- PtS in P42/mmc: DFT (r2SCAN) calculated band gap 0.6 eV [experiment: optical gap 0.8 eV (298 K)]
- coulsonite (V₂FeO₄): HSEsol calculated band gap 1.9 eV